DFT results

compound & functional & remark & binding energy (at its deepest site, against the free atom, positive if bound) [eV] & energy relative to the free atom (at the transition state for passing through) [eV] & energy relative to an adatom on the pristine sheet (at its deepest site) [eV] & energy relative to an adatom on the pristine sheet (at the transition state for passing through) [eV] \\
\hline
one Sb adatom on free-standing 1L 1H-MoS$_{2}$ with one substitutional Nb (Nb_Mo) & HSE06+rVV10 on r²SCAN+rVV10 geometries & the same calculation in r2SCAN+rVV10 missed its lab check & 1.59 & 4.54 & -1.29 & 4.84 \\